## LaPtSi2 (Cmcm)
HSE06 hybrid DFT results
near-Fermi-level density of states (DOS, window half-width ≈ 0.4 eV): 0.300 states/eV per atom
G_Hill: 69.42 GPa
Young's modulus E in the Hill approximation: 176.4 GPa
Poisson's ratio (Hill): 0.271
speed of sound (longitudinal, polycrystalline): 5.149 km/s
vt (polycrystal): 2.888 km/s

## rhombohedral Sc₃C (R3̄m), neutral carbon vacancy (V_C), 36-atom host supercell
vdW-DF2 results
near-Fermi-level density of states (DOS, window half-width ≈ 0.4 eV): 1.303 states/eV per atom

## ZrIrGa2 (Cmcm)
HISS results
near-Fermi-level density of states (DOS, window half-width ≈ 0.4 eV): 0.337 states/eV per atom

## AuAs2F12 (P-1), O substituting for F (site 5 of 6), 1 in 24
DFT (PBEsol) results
near-Fermi-level density of states (DOS, window half-width ≈ 0.4 eV): 0.103 states/eV per atom